First-principles data

* Ti$_{8}$Ta(110) slab [I4/mmm], 18.4 Å thick film: HSE06 (remark: doubtful: it includes the strain energy of another functional's geometry) surface energy 1.82 J/m²
* CaIrFeGe$_{2}$ [I$\bar{4}$m2]: HSE06 theoretical band gap 0.00 eV